| Crystal | Space group | System | Method | Remark | Result |
|---|---|---|---|---|---|
| gaseous nBuSH | - | name: 1-butanethiol | ωB97M-V//ωB97X-D3(BJ) | - | IE_v 9.13 eV; adiabatic ionization energy 8.96 eV |
| gas-phase reaction BH2Ph → BH2 + Ph | - | - | a collision-limit estimate on ωB97M-V//PBE0-D3(BJ) | not checked against measurements | log10(k∞,max/s⁻¹) at 200 °C -37.6; log10(k∞,max/s⁻¹) at 300 °C -27.8; log10(k∞,max/s⁻¹) at 400 °C -20.8 |
| tetragonal MoSi₂ | I4/mmm | point defect Ta_{Si} | DFT-r2SCAN | not checked against measurements; may not be converged with the cell's size | defect formation energy of dissolved Ta, chemical potentials fixed by bulk Ta and bulk Si 2.32 eV |
| hydroxylated α-cristobalite SiO₂(101) (4.9 OH/nm², single silanols) | - | etch step (*O)3Si(OCH3) + H2O(g) → (*O)3Si(OH) + CH3OH(g) (H2O replacing OCH3), periodic slab with a lateral area of 1.63 nm² | r2SCAN+rVV10 | not checked against measurements | reactant adsorption energy (negative if bound) -0.73 eV; ΔE (separated reactants → separated products) 0.13 eV; E(separated products) − E(separated reactants) at the best site found 0.04 eV; energy change on forming the adsorbed products from the separated reactants -0.55 eV; desorption energy of the gas-phase product 0.68 eV |
| TiO₂:Sr (rutile, 1 Sr_Ti + 1 V_O in 16 f.u.) | - | lowest-energy configuration found, relaxed to zero stress, space group Cm, parent rutile axes with a ≤ b | DFT-PBEsol | not checked against measurements; the rutile cell is partly reconstructed; the rutile cell can't hold a distortion that may lower it; undoped rutile TiO2 comes out much too soft; includes local shifts around the defects | site-averaged Ti polar displacement δa 0.004 Å; polar displacement parallel to b averaged over titanium sites 0.004 Å; site-averaged Ti polar displacement δc 0.059 Å |
| the gas-phase reaction ZrBr(OMe)3 → Zr(OMe)3 + Br | - | - | PBE0-D3(BJ) | - | Zr-Br bond length to the leaving ligand in the reactant 2.550 Å; overall Wiberg-Mayer bond order between the leaving ligand and the rest of the complex 0.86; relaxed stretching force constant of the bond being broken 166 N/m; q_Bader(LG), reactant (LG = leaving group) -0.68 e; ΔE_elec for dissociation into unrelaxed fragments 476 kJ/mol |
| pre-reaction complex of the gas-phase reaction MoO₂Br₂ + Si(CH₃)(OSiH₃)₃ → MoO₂(CH₃)Br + SiBr(OSiH₃)₃ | - | singlet; second reactant: a molecular model of a methyl; surface modeled: a low-k organosilicate | ωB97X-D3(BJ) | - | S − S(separated reactants) at 298 K and 1 bar -189.5 J/(mol K); Mo–O distance for the extra bond between the two reactants 2.40 Å; Mayer bond order of the additional Mo–O bond between the two reactants 0.18; sum of Hirshfeld charges on the atoms of the first reactant 0.01 e |
| a single Nb adatom on monolayer MoS2 | - | - | DFT-PBEsol | the same calculation in r2SCAN+rVV10 missed its lab check on metal adatoms | energy change on adsorbing an isolated atom on the surface (negative if bound) -3.194 eV |